Calculated properties

| Crystal | Space group | Functional | Remark | Energy relative to the composition-weighted average of Ta₂O₅ and Nb₂O₅ in their Cm forms [meV/atom] |
|---|---|---|---|---|
| Ta₄Nb₂O₁₅ | Cm | LAK | doubtful: it includes the strain energy of another functional's geometry | 2.048 |
| TaNb₅O₁₅ | P1 | LAK | doubtful: it includes the strain energy of another functional's geometry | -2.826 |